compound  symmetry  theory  result
Cu2Ga2S3Se  Cm  r2SCAN+rVV10  lowest optical-branch frequency at the BZ center (negative for an imaginary mode) -35.86 cm⁻¹
SrAgI5Br  P1  r2SCAN  DOS within ~0.4 eV of EF 0.373 states/eV per atom